Calculated properties

Calculations on NbWB₂ in Amm2 with LDA yield a lattice parameter a of 3.092 angstrom, a lattice parameter b of 3.196 angstrom, a c lattice constant of 8.510 angstrom, a ρ_calc of 11.78 g/cm³ and a mean nearest-neighbour (NN) spacing of 2.094 angstrom.
Calculations on GeSe2 in I-42d (+4.5% uniaxial strain along [001], other dimensions held) with PET-OMat-S (machine-learned potential) (remark: without LO-TO splitting) yield a highest Γ-point phonon frequency of 273 cm^-1.
Calculations on IrPd2NiSi4 in Pm with LDA yield a cell volume per atom of 13.6 Å^3/atom.
Calculations on Pb2HfTiO6 in Pmm2 (+0.5% biaxial strain in the (001) plane) with PBEsol yield a strain energy of 0.486 meV per atom and an average of the two in-plane principal stresses (tension taken as positive) of 1.100 GPa.